r2SCAN gives Au at an interstitial site in silicon a shortest Au–Si bond length, q = +1 of 2.41 Å and a shortest Au–Si bond length, q = 0 of 2.42 Å.